When SiHCl3 on the bare p(2×2)-reconstructed Si(100) surface with buckled dimers (coverage 0.85 per nm², reacted: split into SiHCl2 (on Si) and Cl (on Si), 1 Si-Cl bond opened) is calculated with r2SCAN+rVV10 (remark: this method missed its lab check; other products may be lower), the reactive adsorption energy from the gas (negative if exothermic) is -2.45 eV.

When SiF4 adsorbed on dried amorphous SiO2, with strained, exposed Si and 1.4 free OH per nm² (coverage 0.69 per nm², reacted: split into SiF3 (on O) and F (on Si), 1 Si-F bond opened) is calculated with HSE06-D3//r2SCAN+rVV10 (remark: the same calculation in r2SCAN+rVV10 missed its lab check; one small patch, and a learned potential made the glass; the surface is metastable, as it has a lower form; other products may be lower), the reactive adsorption energy from the gas (negative if exothermic) is -3.42 eV.